{"formula": "an O vacancy with 2 N in place of 2 O beside it near the interface of amorphous Al2O3 on β-Ga2O3(-201)", "case": "1.1 Å into the β-Ga2O3 from interface 1", "xc": "DFT (r2SCAN)", "remark": "one site in one model; a metastable level in HSE06; involves a charge at which two N have bonded as N2 or its anion; the defect moves or rebonds away from this site; includes a wider rearrangement of the stack; the same calculation in HSE06 missed its lab check", "Fermi-level position of the +6/+5 charge-state crossover above the β-Ga2O3 VBM [eV]": 1.03, "Fermi-level position of the +5/+4 charge-state crossover above the β-Ga2O3 VBM [eV]": 0.77, "Fermi-level position of the +4/+3 charge-state crossover above the β-Ga2O3 VBM [eV]": 1.16}
{"formula": "an O vacancy with 2 N in place of 2 O beside it near the interface of amorphous SiO2 on β-Ga2O3(-201)", "case": "1.0 Å into the β-Ga2O3 from interface 1", "xc": "hybrid DFT (HSE06)", "remark": "one site in one model; a metastable level; this method missed its lab check", "Fermi-level position of the -1/-2 charge-state crossover above the β-Ga2O3 VBM [eV]": 4.06}